| Compound | Symmetry | Case | Theory | Remark | Result |
|---|---|---|---|---|---|
| HfSn3O8(1 0 0) | P2/m | - | r²SCAN | - | surface energy per unit area 1.48 J/m^2 |
| KCa2Ta3O10 | P2_1/m | - | r²SCAN | with most of the surface rearranged | weighted surface energy of the Wulff shape 0.60 J/m^2; percentage of total facet area from the dominant form in the equilibrium morphology 62 %; equilibrium morphology flatness 3.3; elongation of the equilibrium morphology 1.03; equilibrium crystal shape (ECS) sphericity Ψ 0.70; formation energy at a particle size of 5 nm -3.094 eV/atom |
| Sr9YV6O26 | Pm | - | r2SCAN+U | - | shear modulus G 37 GPa; elastic modulus (E) 95 GPa |
| SmFe2Si2(0 0 1) | I4/mmm | alternative slab cut, spin polarization off | r²SCAN | - | surface energy per unit area 1.71 J/m^2 |